DFT results

HISS predicts that Rh(Al) in alpha-aluminum(III) oxide (R-3c, No. 167) (net spin 1 μB at charge -3 and 0 μB at charge -4) (remark: one charge is never the lowest (negative U); an unsure charge correction; such values missed their lab check) has an emission bandwidth at 0 K for hole capture by a center of charge -4 of 0.62 eV.
DD-r2SCAN gives Ta on Ge's site in diamond-cubic Ge (Fd-3m) (net spin 1 μB at charge 0 and 2 μB at charge -1) (remark: such values missed their lab check) a full width at half maximum of the emission band at 0 K for electron capture at charge 0 of 0.05 eV and an emission bandwidth at 0 K for hole capture by a center of charge -1 of 0.05 eV.
HSE06 predicts that Pt(Ga) in CuAu-I ordered InGaAs2 (net spin 0 μB at charge +1 and 1 μB at charge 0) (remark: the spin is unsure; such values missed their lab check) has a full width at half maximum of the emission band at 0 K for electron capture at charge +1 of 0.09 eV.
HISS predicts that interstitial Ir in 4H-SiC (P63mc) (net spin 1 μB at charge +2 and 0 μB at charge +1, in a metastable form at charge +2) (remark: one charge is never the lowest (negative U); such values missed their lab check) has a full width at half maximum of the emission band at 0 K for electron capture at charge +2 of 0.38 eV.
DD-r2SCAN predicts that V(Si) in sinoite (disilicon dinitride oxide) (net spin 0 μB at charge 0 and 1 μB at charge -1, in a metastable form at charge -1) (remark: one charge is never the lowest (negative U); such values missed their lab check) has a full width at half maximum of the emission band at 0 K for electron capture at charge 0 of 0.77 eV and an emission bandwidth at 0 K for hole capture by a center of charge -1 of 0.75 eV.
DD-r2SCAN predicts that the Zn(Si)–Fe(i) pair in elemental silicon (net spin 4 μB at charge 0 and 3 μB at charge -1) (remark: such values missed their lab check) has a full width at half maximum of the emission band at 0 K for electron capture at charge 0 of 0.10 eV and an emission bandwidth at 0 K for hole capture by a center of charge -1 of 0.09 eV.
r2SCAN predicts that Nb(Hf) in monoclinic hafnium(IV) oxide (P21/c, No. 14) (net spin 0 μB at charge +1 and 1 μB at charge 0) (remark: the host also self-traps holes; such values missed their lab check) has an emission bandwidth at 0 K for hole capture by a center of charge 0 of 0.53 eV.
r2SCAN predicts that a vacancy of O next to a vacancy of O in β-Ga2O3 (C2/m) (on the O site with 3 Ga neighbours at a mean 1.91 Å and the O site with 3 Ga neighbours at a mean 1.87 Å, net spin 0 μB at charge +2 and 1 μB at charge +1) (remark: one charge is never the lowest (negative U); the host also self-traps holes; such values missed their lab check) has an emission bandwidth at 0 K for hole capture by a center of charge +1 of 0.46 eV.
r2SCAN gives P on Si's site in beta-Si3N4 (P63/m) (net spin 1 μB at charge -2 and 0 μB at charge -3) (remark: it has rearranged away from the named sites; one charge is never the lowest (negative U); such values missed their lab check) an emission bandwidth at 0 K for hole capture by a center of charge -3 of 0.63 eV.
HSE06 gives Ru(C) in cubic diamond (carbon) (net spin 1 μB at charge +1 and 0 μB at charge 0) (remark: such values missed their lab check) a full width at half maximum of the emission band at 0 K for electron capture at charge +1 of 0.19 eV.
DD-r2SCAN gives Rh(i) in gallium mononitride (net spin 0 μB at charge +3 and 1 μB at charge +2) (remark: such values missed their lab check) a full width at half maximum of the emission band at 0 K for electron capture at charge +3 of 0.41 eV.
HSE06 predicts that V(Ga) in gallium monoarsenide (net spin 3 μB at charge 0 and 2 μB at charge -1) (remark: the spin is unsure; such values missed their lab check) has a full width at half maximum of the emission band at 0 K for electron capture at charge 0 of 0.16 eV.
HSE06 gives Bi on In's site in bixbyite In2O3 (Ia-3) (on the In site with 6 O neighbours at a mean 2.19 Å, net spin 0 μB at charge +2 and 1 μB at charge +1, in a metastable form at charge +2) (remark: the host also self-traps holes; such values missed their lab check) an emission bandwidth at 0 K for hole capture by a center of charge +1 of 0.53 eV.
HISS gives Be(Si) in low quartz (silicon(IV) oxide) (net spin 1 μB at charge -1 and 0 μB at charge -2) (remark: such values missed their lab check) a full width at half maximum of the emission band at 0 K for electron capture at charge -1 of 0.75 eV.
HSE06 predicts that Os(Ga) in indium gallium zinc oxide (P2/m, No. 10) (with its cations ordered, net spin 1 μB at charge +2 and 0 μB at charge +1) (remark: the spin is unsure; such values missed their lab check) has an emission bandwidth at 0 K for hole capture by a center of charge +1 of 0.48 eV.
r2SCAN gives N(Si) in zinc blende SiGe (an ordered alloy, net spin 1 μB at charge 0 and 0 μB at charge -1, in a metastable form at charge -1) (remark: the same atoms are lower as another defect; such values missed their lab check) a full width at half maximum of the emission band at 0 K for electron capture at charge 0 of 0.07 eV and an emission bandwidth at 0 K for hole capture by a center of charge -1 of 0.07 eV.
HSE06 predicts that V(Si) in hafnon (hafnium(IV) silicate) (net spin 4 μB at charge +2 and 3 μB at charge +1, in a metastable form at charge +1) (remark: the same atoms are lower as another defect; such values missed their lab check) has a full width at half maximum of the emission band at 0 K for electron capture at charge +2 of 0.54 eV.
r2SCAN gives Zr on Al's site in wurtzite AlN (P63mc) (net spin 1 μB at charge 0 and 2 μB at charge -1) (remark: such values missed their lab check) an emission bandwidth at 0 K for hole capture by a center of charge -1 of 0.49 eV.
HISS predicts that Mo(Zr) in monoclinic zirconium(IV) oxide (P21/c, No. 14) (net spin 1 μB at charge +1 and 2 μB at charge 0) (remark: the host also self-traps holes; such values missed their lab check) has an emission bandwidth at 0 K for hole capture by a center of charge 0 of 0.56 eV.
HISS predicts that V(O) in C-type yttrium sesquioxide (net spin 0 μB at charge +2 and 1 μB at charge +1) (remark: the host also self-traps holes; such values missed their lab check) has an emission bandwidth at 0 K for hole capture by a center of charge +1 of 0.50 eV.